Simulation summary

We ran optPBE-vdW on Co4Mo [I4/m] and found that its net magnetization is 0.73 μB per atom. We ran OFR2 on NiGa2S4 [C2/m] (-4.5% uniaxial strain along [010]) and found that its net magnetization is 0.00 μB per atom. We ran r²SCAN on corundum V2O3 [R-3c] (-3% biaxial strain in the (10-10) plane, other dimensions held) and found that its net magnetization is 0.80 μB per atom. We ran MVS on MgMoNi2C [P4/mmm] and found that its net magnetization is 0.33 μB per atom. When Au2Ti [I4/mmm] (-2.4% (100) biaxial strain) is calculated with AM05, the net magnetization is 0.07 μB per atom. When antiperovskite InCo3N (lattice parameters set to Co3PdN values) is calculated with LDA, the net magnetization is 0.46 μB per atom. When Cu8NiCo3 [P-3m1] is calculated with LDA, the net magnetization is 0.40 μB per atom. When MnSnN2 [I-42d] is calculated with LAK (remark: not the ground state), the net magnetization is 1.25 μB per atom. When Sn4Cr [Im-3m] is calculated with PBEsol, the net magnetization is 0.51 μB per atom. When RuCr [Pm-3m] is calculated with BEEF-vdW, the net magnetization is 0.98 μB per atom. We ran HSE06 on MoNbSeTe3 [P3m1] (-3% (0001) biaxial strain) and found that its net magnetization is 0.14 μB per atom. When FeTe5 [C2/m] is calculated with r²SCAN (remark: doubtful), the net magnetization is 0.00 μB per atom. We ran r²SCAN on Au8FeMnSc2 [I4/mmm] and found that its net magnetization is 0.64 μB per atom. When VCdAg2Te4 [I-42m] (-1.5% [001] uniaxial strain, lateral dimensions fixed) is calculated with LDA, the net magnetization is 0.13 μB per atom. We ran PBEsol+SOC on GaFe3 [Immm] (-1% [010] uniaxial strain) and found that its net magnetization is 1.72 μB per atom. We ran PBEsol+SOC on Mn2La2O3S2 [I4/mmm] and found that its net magnetization is 0.00 μB per atom. When V2CuO4 [Fd-3m] is calculated with LDA (remark: not the ground state), the net magnetization is 0.39 μB per atom. When Ni5Cr [P-62m] is calculated with HISS, the net magnetization is 1.36 μB per atom. We ran r²SCAN on Fe6SiGe2 [P-62m] and found that its net magnetization is 1.46 μB per atom. When In2CoSc3 [P4/mmm] (-1.2% (110) biaxial strain) is calculated with HSE06, the net magnetization is 0.11 μB per atom. We ran OFR2 on ZrCr2 [Fd-3m] (on the lattice of NbCr2) and found that its net magnetization is 0.00 μB per atom. When NbCoNiAl [F-43m] (-1% uniaxial strain along [111]) is calculated with optB88-vdW, the net magnetization is 0.21 μB per atom. We ran LDA+U on EuSb2O4I [P4/mmm] and found that its net magnetization is 0.75 μB per atom. When Co2FeLa [C2/m] is calculated with r²SCAN, the net magnetization is 1.17 μB per atom.